Crystal  Case  Theory  Remark  O-H stretching vibration wavenumber without anharmonic correction [1/cm]  O–H bond length [Å]  Bader charge of H [e]
interstitial hydrogen in amorphous indium gallium zinc oxide (In:Ga:Zn = 5:1:3)  charge +1, as a hydroxyl whose O is bonded to In at 2.17 Å, In at 2.19 Å, In at 2.41 Å, with the next O 1.5 Å from H  r2SCAN  a learned potential made the glass; this method's wavenumbers just missed their lab check  2619  1.020  0.63